{"compound": "Fe6Si2B", "space_group": "P-62m", "method": "DFT (r2SCAN)", "modulus of rigidity [GPa]": 105, "modulus of elasticity [GPa]": 270}
{"compound": "In3Se4", "space_group": "P-3m1", "method": "DFT (r2SCAN)", "modulus of rigidity [GPa]": 11, "modulus of elasticity [GPa]": 29}
{"compound": "CaMn4O8", "space_group": "P2_1/c, #14", "method": "r2SCAN+U", "modulus of rigidity [GPa]": 70, "modulus of elasticity [GPa]": 177}
{"compound": "Ga4Bi3As", "space_group": "P-43m, #215", "method": "r2SCAN+rVV10", "modulus of rigidity [GPa]": 27, "modulus of elasticity [GPa]": 69}
{"compound": "InAlTe3", "space_group": "Cc, #9", "method": "r2SCAN+rVV10", "modulus of rigidity [GPa]": 16, "modulus of elasticity [GPa]": 39}
{"compound": "HfP", "space_group": "Fm-3m, #225", "method": "DFT (r2SCAN)", "modulus of rigidity [GPa]": 88, "modulus of elasticity [GPa]": 220}
{"compound": "RbNa2HoBr6", "space_group": "C2, #5", "method": "r2SCAN+rVV10", "modulus of rigidity [GPa]": 7, "modulus of elasticity [GPa]": 16}
{"compound": "Ba3CoO5", "space_group": "I4/mcm", "method": "DFT (r2SCAN)", "modulus of rigidity [GPa]": 38, "modulus of elasticity [GPa]": 98}
{"compound": "Ni7Ge", "space_group": "Fm-3m, #225", "method": "DFT (r2SCAN)", "modulus of rigidity [GPa]": 95, "modulus of elasticity [GPa]": 247}
{"compound": "VFe3Si2", "space_group": "C2/m, #12", "method": "DFT (r2SCAN)", "modulus of rigidity [GPa]": 148, "modulus of elasticity [GPa]": 367}
{"compound": "TaVP", "space_group": "Pnma, #62", "method": "DFT (r2SCAN)", "modulus of rigidity [GPa]": 127, "modulus of elasticity [GPa]": 323}
{"compound": "AuSb", "space_group": "Fm-3m", "method": "DFT (r2SCAN)", "modulus of rigidity [GPa]": 24, "modulus of elasticity [GPa]": 66}
{"compound": "ZnSc2Se4 spinel", "method": "r2SCAN+rVV10", "modulus of rigidity [GPa]": 30, "modulus of elasticity [GPa]": 78}
{"compound": "FeO", "space_group": "C2/c, #15", "method": "r2SCAN+U", "modulus of rigidity [GPa]": 63, "modulus of elasticity [GPa]": 167, "observed": "FeO (wüstite, Fm-3m): shear modulus = 47 GPa (298 K, polycrystalline average)"}
{"compound": "Mn7(PO4)6", "space_group": "P-1", "method": "DFT (r2SCAN)", "modulus of rigidity [GPa]": 29, "modulus of elasticity [GPa]": 76}
{"compound": "BaSrZrNbO6", "space_group": "P4mm, #99", "method": "DFT (r2SCAN)", "modulus of rigidity [GPa]": 93, "modulus of elasticity [GPa]": 236}